ScAlN₂ (#26) by Boltzmann equation in the hybrid HSE06 -> off-diagonal fraction κ_OD/κ_L at 300 K from phonon Boltzmann transport at the HSE06 level 0.00 %, κ_lat anisotropy (most conductive over least conductive direction) at T = 300 K in HSE06 1.5, lowest principal lattice thermal conductivity κ_lat at T = 300 K with the HSE06 hybrid functional 40.25 W/(m·K), mean phonon Γ/ω (HSE06, 300 K) 0.6 %, average lattice thermal conductivity at 300 K from the Boltzmann transport equation (HSE06) 53.45 W/(m·K)